- rhombohedral CaC$_6$(0001) slab in R$\bar{3}$m, half a layer of Ca termination above 6 C: r2SCAN work function 3.14 eV
- orthorhombic TiRuGe(0 1 1) slab in Ima2, 2 Ru termination above 2 Ge and Ti: r2SCAN work function 4.27 eV
- tetragonal SrZnF$_4$ in I4$_1$/a, F-site vacancy: HSE06 (remark: further charges may be stable) transition level above valence band (+1/-1) 6.09 eV, transition level below conduction band (+1/-1) 1.51 eV
- tetragonal FeCuSb(1 0 1) slab in P4/nmm, Cu termination above Fe: r2SCAN tensile surface stress averaged over directions -1.1 N/m
- cubic ordered In$_{0.25}$Al$_{0.75}$Sb in P$\bar{4}$3m, pair of Al_In and In_Al antisite defects, charge: 0: r2SCAN+rVV10 energy to exchange two nearby atoms -0.04 eV
- rhombohedral Li$_7$NbO$_6$ in R3, neutral O-site vacancy, 9b lattice site, (x, y, z) = (0.05, 0.68, 0.1), O-rich chemical potential limit: r2SCAN formation energy 6.87 eV
- BaLa2MnS5 in I4/mcm, neutral Mn vacancy, Mn-rich: r2SCAN unrelaxed formation energy 4.27 eV, change of net moment 5 μB
- InTa3O9 in P21/m, (102) surface, ending in 2 O over O, from the bulk band edges: r2SCAN electron affinity 3.96 eV
- Rh2O3(II)-type diindium trioxide, H at an interstitial site: HSE06 transition level above valence band (+1/0) 2.46 eV, transition level below conduction band (+1/0) 0.01 eV
- AcSF in P4/nmm, Ce on Ac's site, in the growth that favours it most: r2SCAN with HSE06 band edges formation energy with Fermi level at valence band top (charge +1) -0.78 eV, formation energy with Fermi level at valence band top (charge 0) 0.13 eV, formation energy with Fermi level at valence band top (charge -1) 3.65 eV
- triclinic Sr$_2$CrN$_3$ in P$\bar{1}$, substitutional P impurity at the N site, Wyckoff site 2i, x = 0.13, y = 0.35, z = 0.74: r2SCAN with HSE06 band edges emission width at 300 K (hole capture at charge -1) 0.37 eV
- Mg0.938Sn0.062O in Fm-3m, random alloy: r2SCAN mixing energy 71.0 meV/atom, interaction parameter 2.459 eV per shared site, density 3.90 g/cm³, volume above Vegard's law 1.7 %
- triclinic C$_2$H$_{10}$Ga$_2$Ge$_4$N$_2$O$_{12}$(1 $\bar{2}$ 0) slab in P$\bar{1}$, 2 O termination above 2 H, from the bulk band edges: r2SCAN+rVV10 electron affinity 3.25 eV
- monoclinic SrMgP$_3$O$_2$N$_5$(1 0 $\bar{1}$) slab in P2$_1$/c, P termination above 2 N, O, SrMgN, P$_2$O, 2 N, 2 N, P$_2$O, SrMgN, O, 2 N, P, P, 2 N, O, SrMgN and P$_2$O: r2SCAN outer atoms move out from slab middle (P) -0.56 Å
- orthorhombic Y$_2$IrPtIn$_4$(0 1 0) slab in Amm2, Y$_2$IrPtIn$_4$ termination above Y$_2$IrPtIn$_4$: r2SCAN work function 4.11 eV
- orthorhombic perovskite lanthanum indium oxide, substitutional Mg impurity at the In site, under the most favorable growth conditions for the defect: r2SCAN with HSE06 band edges formation energy with Fermi level at valence band top (charge +1) 1.05 eV, formation energy with Fermi level at valence band top (charge 0) 1.51 eV, formation energy with Fermi level at valence band top (charge -1) 2.11 eV
- tetragonal Ba$_4$In$_2$Te$_2$S$_5$ in P4/mbm, neutral Te-site vacancy, Te-rich growth conditions: r2SCAN+rVV10 unrelaxed formation energy 2.99 eV, change of net moment 0.0 μB
- cadmium tin diphosphide chalcopyrite(1 1 0) slab, CdSnP$_2$ termination above CdSnP$_2$: r2SCAN+rVV10 outer atoms move out from slab middle (Cd) -0.41 Å, outer atoms move out from slab middle (Sn) -0.45 Å
- monoclinic cobalt diphosphide in P2$_1$/c, substitutional Si impurity at the P site, at (0.34, 0.63, 0.13) on a 4e lattice site: HSE06 transition level above valence band (0/-1) 0.00 eV, transition level below conduction band (0/-1) 0.77 eV
- CsCl-type LaHg in Pm-3m, (100) surface, ending in La over Hg: r2SCAN work function 2.98 eV
- monoclinic CaAgSbTe$_3$ in P2$_1$/m, Ca antisite on the Ag site, under the most favorable growth conditions for the defect: r2SCAN+rVV10 with HSE06 band edges (remark: further charges may be stable) formation energy with Fermi level in mid gap 1.54 eV
- cubic Ir$_3$Sn$_7$(1 0 0) slab in Im$\bar{3}$m, half a layer of Sn termination above IrSn$_4$: r2SCAN outer atoms move out from slab middle (Sn) 0.19 Å
- defect chalcopyrite cadmium selenogallate(1 0 2) slab, CdGa$_2$Se$_3$ termination above Se, from the bulk band edges: HSE06 electron affinity 4.23 eV
- PuMg3Rh4 in P4/mmm: r2SCAN calculated band gap 0.00 eV
- tetragonal AgCuCdSiSe$_4$ in I$\bar{4}$, Se-site vacancy: r2SCAN with HSE06 band edges unpaired electrons (charge +2) 0.00, unpaired electrons (charge 0) 0.00, unpaired electrons (charge -1) 1
- BaGe$_{0.25}$Si$_{0.75}$O$_3$ in P2$_1$2$_1$2$_1$, random mixed crystal: r2SCAN mean nearest neighbour distances (Si–O) 1.64 Å, mean nearest neighbour distances (Ge–O) 1.76 Å
- SrIn2P2 in P63/mmc, Si on P's site, in the growth that favours it most: r2SCAN+rVV10 with HSE06 band edges formation energy with Fermi level in mid gap 0.38 eV
- LaTi$_{0.125}$V$_{0.875}$O$_3$ in Pnma, random mixed crystal: r2SCAN+U volume 12.2 Å³ per atom
- tetragonal Ni$_3$Pt$_4$Sn(0 0 1) slab in I4/mmm, half a layer of NiSn termination above 2 Pt: r2SCAN surface energy 1.52 J/m²
- beta-trisilicon tetranitride, complex of a substitutional Hf impurity at the Si site and a substitutional C impurity at the N site: HSE06 (remark: some electrons of C_N–Hf_Si(-2) may be the host's own; shallow levels aren't counted) lowest stable charge -2 e
- monoclinic CdSiAsP in Cc, substitutional In impurity at the Cd site: HSE06 transition level above valence band (+1/0) 1.79 eV, transition level below conduction band (+1/0) 0.03 eV
- orthorhombic Ba$_2$Nb$_2$O$_7$ in Cmc2$_1$, O self-interstitial: r2SCAN with HSE06 band edges (remark: further charges may be stable) transition level above valence band (+3/+1) 1.33 eV, transition level below conduction band (+3/+1) 2.92 eV, transition level above valence band (+1/0) 1.54 eV, transition level below conduction band (+1/0) 2.71 eV, transition level above valence band (0/-2) 2.04 eV, transition level below conduction band (0/-2) 2.21 eV